1. 180° domain wall on the (11-20) plane in wurtzite Ga$_{0.817}$Sc$_{0.183}$N, inversion domain boundary of armchair type, one random atomic arrangement on 240 sites, no configurational averaging: r2SCAN+rVV10 (remark: not checked against measurements) DW energy 319 mJ/m², average activation energy per unit wall area for moving a flat domain wall by one step 253 mJ/m²
2. 180° domain wall on the (10-10) plane in wurtzite SiC, IDB* zigzag inversion domain boundary, -2% biaxial strain perpendicular to the c axis: r2SCAN+rVV10 (remark: not checked against measurements) DW energy 528.1 mJ/m², areal energy barrier for rigid domain-wall motion by one step 1107.1 mJ/m², difference in polarization between the domains on either side of the wall 400.5 μC cm⁻²
3. 180° domain wall lying on (11-20) in R3c LiNb$_{0.500}$Ta$_{0.500}$O$_{3}$, the Y wall, one random arrangement of 220 sites: r2SCAN on r2SCAN+rVV10 geometries (remark: not checked against measurements) DW energy 125 mJ/m², average activation energy per unit wall area for moving a flat domain wall by one step 28 mJ/m²
4. the 180° domain wall on (10-10) in wurtzite ZnS, the zigzag inversion boundary IDB*, at -4% biaxial strain across the polar axis: r2SCAN+rVV10 (remark: not checked against measurements) DW energy 227.9 mJ/m², areal energy barrier for rigid domain-wall motion by one step 350.5 mJ/m², activationless field for motion of the whole domain wall at 0 K 33 MV/cm, difference in polarization between the domains on either side of the wall 144.7 μC cm⁻²
5. 180° domain wall on the (31-40) plane in wurtzite BeO, an IDB* broken by a kink at every 3.5 cells, which steps forward by shifting these kinks along, with both directions across the polar axis strained by +4%: PBEsol (remark: not checked against measurements) DW energy 203.3 mJ/m², areal energy barrier for rigid domain-wall motion by one step 109.3 mJ/m², difference in polarization between the domains on either side of the wall 225.5 μC cm⁻²
6. 180° domain wall on the (21-30) plane in wurtzite Zn$_{0.583}$Mg$_{0.417}$O, IDB* inversion domain boundary, kinks every 2½ unit cells, wall step by motion of these kinks, one realization of random disorder on 216 sites: HSE06 on r2SCAN+rVV10 geometries (remark: not checked against measurements) DW energy 145 mJ/m²
7. 180° wall with an (100) wall plane in the polar o-phase (Pca2_1) of Hf$_{0.5}$Zr$_{0.5}$O$_{2}$, with the tetragonal pattern reversed and the polar layers shifted by half a cell, cations ordered in planes that alternate along c: HSE06 on r2SCAN+rVV10 geometries (remark: not checked against measurements; the cell's two walls differ) DW energy 812.9 mJ/m², barrier for the whole wall to move one step, with oxygen staying in its cation tetrahedron 270.4 mJ/m²
8. 180° wall with an (010) wall plane in the polar o-phase (Pca2_1) of Zr$_{0.875}$Ce$_{0.125}$O$_{2}$, tetragonal order parameter reversed, polar layers in phase, local symmetry Pbca, one randomly generated arrangement with 168 sites: PBEsol on r2SCAN+rVV10 geometries (remark: not checked against measurements) DW energy -17 mJ/m², mean barrier for the wall to move one step, held flat (with oxygen crossing the cation plane) 235 mJ/m²